DFT results

- C [Fd-3m], nitrogen at an interstitial site, charge state +1: DFT-PBEsol (remark: from a small supercell, whose images affect the defect strongly; the force constants are rough) radial force constant of the shortest N–C pair 66.3 eV/Å², radial force constant kr between N and each of the 2nd to 3rd closest neighbouring C atoms 27.6 eV/Å²